Computed values

disodium tellurate [Pbcn] was studied in r2SCAN, where its specific heat at constant volume at 298 K equals 0.568 J/(g K).

potassium beryllium oxalate [Pnma] was studied in r2SCAN, where its specific heat at constant volume at 298 K equals 0.856 J/(g K).

Within r2SCAN+U+rVV10, Fe(H$_{2}$PO$_{4}$)$_{2}$·2H$_{2}$O [P2$_{1}$/c] is found to have a specific heat at constant volume at 298 K of 0.898 J/(g K).

Within r2SCAN, half-Heusler HfNiSn [F-43m] is found to have a specific heat at constant volume at 298 K of 0.199 J/(g K).

Within r2SCAN+U, Ti$_{2}$V$_{4}$O$_{9}$ [P$\bar{3}$c1] is found to have a specific heat at constant volume at 298 K of 0.632 J/(g K).

Within r2SCAN, phoenicochroite (lead chromate oxide) is found to have a specific heat at constant volume at 298 K of 0.289 J/(g K).

Tb$_{3}$CuSnS$_{7}$ [P6$_{3}$] was studied in r2SCAN, where its specific heat at constant volume at 298 K equals 0.311 J/(g K).

Within r2SCAN, GeTa2O6 [Cc] is found to have a specific heat at constant volume at 298 K of 0.324 J/(g K).

LaCu$_{2}$O$_{4}$ [C2/c] was studied in r2SCAN, where its specific heat at constant volume at 298 K equals 0.421 J/(g K).

Within r2SCAN+U, V$_{2}$O$_{3}$F [Imma] is found to have a specific heat at constant volume at 298 K of 0.664 J/(g K).

Within r2SCAN, MgZnS2 [P-4m2] is found to have a specific heat at constant volume at 298 K of 0.576 J/(g K).

SmNbO4 [C2/c] was studied in r2SCAN, where its specific heat at constant volume at 298 K equals 0.372 J/(g K).